- trigonal Pd2InS3 (P-3m1), phosphorus atom occupying a sulfur lattice site (PS), 1/18 substitution: HSEsol density of states within about 0.4 eV of the Fermi energy 0.238 states/eV per atom